| crystal | symmetry | theory | mean electron mass [electron masses] |
|---|---|---|---|
| C₃H₉N₃O₂ | No. 19 | r2SCAN+rVV10 | 4.60 |
| LiTlPtO₄ | No. 74 | r2SCAN | 0.63 |